| crystal | space group | system | method | volume per atom [Å^3/atom] |
|---|---|---|---|---|
| TiAl3-type Pd3In | - | - | PET-OMAD-S (machine-learned potential) | 15.6 |
| Y2B3C | Imm2, orthorhombic | - | DFT-LDA | 10.8 |
| CuAu-ordered Ga0.5Al0.5N | - | at 5 GPa | GGA-PBEsol | 10.7 |
| PdPtAuCu2 | Cm, monoclinic | - | GGA-PBEsol | 14.0 |